First-principles data

| compound | symmetry | system | theory | remark | calculated band gap E_g [eV] |
|---|---|---|---|---|---|
| Rb₂MgClBr₃(100) | Immm | 10.0 Å film | PBEsol | - | 3.6 |
| CaCu2Al | - | (11-20) film, about 10 Å thick, with Sn for the outermost Al | HSEsol | - | 0.0 |
| BaIrIn₄ | Pmma | - | HSE06 | - | 0.0 |
| SrThBr₆ | Pmma | - | HISS | - | 4.3 |
| Pb₂UCoO₆ | Fm3̄m | - | HSE06 | doubtful | 0.0 |
| Pt6AuCu5 | Immm | (010) surface, 10.9 Å film | GAM | - | 0.0 |
| LaHfGe₃(112̄0) | P6₃/mmc | 12.8 Å film | HSE06 | - | 0.0 |
| ZrAgAl(112̄0) | P6₃/mmc | 6.8 Å film | HSE06 | - | 0.0 |
| NbVO₅ | P4/nmm | - | HSEsol | - | 3.1 |
| Pd4Au5 | - | (001) film, about 12 Å thick ({100} on the underlying cubic axes), with Zn for the outermost Au | HSE06 | - | 0.0 |
| Ti₉Zn₃CN₂ | P3̄m1 | - | HISS | - | 0.0 |
| In₂SeS | Imm2 | - | optB86b-vdW | - | 0.6 |
| PdNi₄Cu₄(001) | I4/mmm | 5.3 Å film | HSE06 | - | 0.0 |
| CsPdC2N2Br | I4/mmm | - | optPBE-vdW | - | 0.8 |
| Sr₂O₅I(001) | C2 | 11.3 Å film | vdW-DF2 | - | 0.0 |
| YbIr | Pm-3m | (110) surface, 9.3 Å film | r2SCAN | - | 0.0 |
| KScSe₂(112̄0) | P3̄m1 | 13.7 Å film | HSE06 | - | 2.4 |
| Hg₆Cd₂Se₃STe₄ | Pm | - | HSE06 | - | 0.0 |
| HgZnSeTe(010) | Pmn2₁ | 8.7 Å film | HSE06 | - | 1.7 |
| Cs₂TaI₆ | Fm3̄m | - | OFR2 | - | 0.0 |
| Ag₃In | I4/mmm | - | HSE06 | - | 0.0 |
| CaYRh4Sn2 | P-6m2 | (11-20) surface, 6.7 Å film | HSE12 | - | 0.0 |
| Sc2CoSiGe | C2/m | (010) surface, 3.9 Å film | PBEsol | - | 0.0 |
| Pb₂SnS₃(110) | Pmmn | 11.7 Å film | HSEsol | - | 1.4 |